DFT results

Ga2In3AlSe6, free-standing 2D crystal
functional: DFT-PBE
remark: doubtful: the cell and its end members may not have kept one structure
energy of mixing from AlGa5Se6 and AlIn5Se6 as such sheets: 3.727 meV/atom

Ga4InAlSe6, free-standing 2D crystal
functional: LAK
remark: doubtful: it includes the strain energy of another functional's geometry
energy of mixing from AlGa5Se6 and AlIn5Se6 as such sheets: 5.552 meV/atom